Simulation summary

crystal	symmetry	system	theory	result	experiment
TiGeO4	#65	-	r2SCAN, on the structure from HSE06, of the electrons alone, at long wavelengths	n (r²SCAN) 2.311; Δn (r2SCAN) 0.270	-
Sc3PdGa3	#12	-	isotropic Eliashberg theory in r2SCAN	Tc from the isotropic Eliashberg equations using r2SCAN with any SOC correction applied 0.0 K	-
Sc3CO2	#15	-	DFT-r2SCAN	ρ(300 K) 13.1 μΩ·cm	-
cristobalite-type BPO4	I-4	-	DFT-r2SCAN	crystallographic density Dx 2.79 g/cm^3; energy above the convex hull of competing phases -180 meV per atom; atomisation energy per atom 5.94 eV/atom	density = 2.804 g/cm³ (tetragonal, X-ray density, grown by chemical transport)
FeUO4	#29	-	Meep, on r2SCAN+U with the gap of HSE06	wire grid polarizer contrast ratio at 248 nm 21.0 dB; wire-grid polarizer transmittance at 248 nm 52 %	-
Hf2InN	#194	temperature: 300, mass of: N, mass: 56.0	Boltzmann equation in r2SCAN, with N's mass set to 56	mean relative phonon linewidth at 300 K (BTE, r2SCAN, one element's mass changed) 0.50 %; share of κ_lat due to interband phonon tunnelling at 300 K (r2SCAN, Boltzmann equation, mass substitution on one element) 0.86 %; four-phonon contribution to the total scattering rate of heat-carrying phonons at 300 K with one element's mass modified (BTE, r2SCAN) 9.0 %; mean free path above which phonons carry half of the heat at 300 K (Boltzmann transport equation, r²SCAN, altered mass for one element) 30.0 nm	-
CdI2-type SiS2	-	-	Boltzmann equation in r2SCAN+rVV10	wave-like tunneling fraction of the lattice thermal conductivity at 300 K from the Boltzmann transport equation with r2SCAN 0.57 %; lattice thermal conductivity anisotropy ratio κ_max/κ_min at 300 K (BTE, r2SCAN) 12.25; r2SCAN BTE phonon thermal conductivity κph in the direction of poorest heat conduction at 300 K 2.90 W/m-K; r2SCAN Boltzmann-equation mean phonon linewidth relative to frequency at 300 K 1.03 %; direction-averaged lattice thermal conductivity κL at 300 K from dispersion-corrected r2SCAN 24.65 W/m-K	-
VFe3Al2	P-3m1	-	DFT-r2SCAN	average volume per atom 12.1 Å³/atom	-
KLi2P	Pmmn	-	DFT-HSE06	ΔEf -0.62 eV/atom	-
ordered Ga0.875Al0.125Sb	#216	-	DFT-r2SCAN	a-axis lattice thermal conductivity at 300 K (r2SCAN, phonon BTE) 35.86 W/m-K; r2SCAN lattice thermal conductivity κL in the b direction at 300 K from the phonon Boltzmann equation 35.86 W/m-K; lattice thermal conductivity along the c axis at 300 K (BTE, r2SCAN) 35.86 W/m-K; phonon mean free path at which the normalized cumulative κL reaches 0.5 (BTE with r2SCAN, T = 300 K) 1048.3 nm; κL (avg., isotopically pure, 300 K, r2SCAN-BTE) 36.79 W/m-K; four-phonon scattering rate of heat-carrying phonons normalized to their total rate at 300 K (Boltzmann equation, r2SCAN functional) 17.0 %	-
6H-SiC	#186	-	BSE on r2SCAN	carbon K-edge XANES linear dichroic signal 0.80 Mb; BSE core-exciton binding energy of the first C K-edge peak -2.8 eV	-
wolframite-type ScNbO4	#13	-	DFT-r2SCAN	LTC in the direction of easiest heat flow at 300 K from the phonon Boltzmann equation at the r2SCAN level 10.47 W/m-K	-
Lu2NS	#194	-	anisotropic Eliashberg theory in PBEsol	anisotropic Eliashberg Tc 0.2 K	-
Ti4PN3	P63/mmc	(10-11) surface	DFT-r2SCAN	surface energy per unit area 1.90 J m⁻²	-
LaS5	#63	(023)-oriented surface	r2SCAN+D4	vacuum work function 5.61 eV	-
CaGeTe2	#6	-	DFT-r2SCAN	r2SCAN electron-phonon coupling constant λ at a doping of 0.05 holes per atom 1.042; r2SCAN logarithmically averaged phonon energy ħω_log at a doping of 0.05 holes per atom 4.4 meV; superconducting Tc from an anisotropic r2SCAN calculation at a hole concentration of 0.05 per atom 3.9 K; r2SCAN superconducting transition temperature at a doping of 0.05 holes per atom 3.8 K	-